Computed values

ordered In$_{0.875}$Ga$_{0.125}$As (I$\bar{4}$m2), phosphorus-on-arsenic substitution (next to 4 In), 1 in 16
functional: sX-LDA
calculated HOMO-LUMO energy gap ΔE$_{HL}$: 0.121 eV

Ba2Sr2Zn, (001) film, about 13 Å thick (on the ordered crystal's own axes), with La for the outermost Sr
functional: HSE12s
calculated VBM–CBM gap: 0.00 eV

Zn3As2O6 (P21/c)
functional: DFT-PBEsol
effective mass of electrons: 0.94 m0

Ti3TaNb2Ru6 (P-3m1), neutral Ti-on-Nb antisite, 36-atom cell
functional: HSE12s
density of states N(E) averaged over approximately E$_F$ ± 0.4 eV: 0.584 states/eV per atom